Simulation summary

r²SCAN run on HfTiMoZn [P4mm] finished: imaginary part of the interband dielectric function at 0.5 eV = 84, imaginary part of the interband dielectric function at 0.75 eV = 34, imaginary part of the interband dielectric function at 1 eV = 21, imaginary part of the interband dielectric function at 1.25 eV = 21, imaginary part of the interband dielectric function at 1.5 eV = 21, imaginary part of the interband dielectric function at 2 eV = 16
r²SCAN run on Ho3WB7 [Cmcm] finished: imaginary part of the interband dielectric function at 3 eV = 11, imaginary part of the interband dielectric function at 5 eV = 8.8
r²SCAN run on YPd2Si2 [I4/mmm] finished: imaginary part of the interband dielectric function at 0.5 eV = 35, imaginary part of the interband dielectric function at 0.75 eV = 35, imaginary part of the interband dielectric function at 1 eV = 30, imaginary part of the interband dielectric function at 1.25 eV = 20, imaginary part of the interband dielectric function at 1.5 eV = 14, imaginary part of the interband dielectric function at 2 eV = 11
r²SCAN run on Mg6AlBi [Amm2] finished: imaginary part of the interband dielectric function at 3 eV = 7.0, imaginary part of the interband dielectric function at 5 eV = 1.4
r²SCAN run on ZrCo2RuB [P4/mmm] finished: imaginary part of the interband dielectric function at 3 eV = 23, imaginary part of the interband dielectric function at 5 eV = 12
r²SCAN run on PtIn3 [Pnma] finished: imaginary part of the interband dielectric function at 0.5 eV = 79, imaginary part of the interband dielectric function at 0.75 eV = 48, imaginary part of the interband dielectric function at 1 eV = 48, imaginary part of the interband dielectric function at 1.25 eV = 55, imaginary part of the interband dielectric function at 1.5 eV = 45, imaginary part of the interband dielectric function at 2 eV = 28
r²SCAN run on ordered Ag2In0.5Ga0.5 [C2/m] finished: imaginary part of the interband dielectric function at 3 eV = 8.7, imaginary part of the interband dielectric function at 5 eV = 3.3
r²SCAN run on Sc2NiPt2Zn [Ibam] finished: imaginary part of the interband dielectric function at 0.5 eV = 61, imaginary part of the interband dielectric function at 0.75 eV = 70, imaginary part of the interband dielectric function at 1 eV = 49, imaginary part of the interband dielectric function at 1.25 eV = 31, imaginary part of the interband dielectric function at 1.5 eV = 33, imaginary part of the interband dielectric function at 2 eV = 23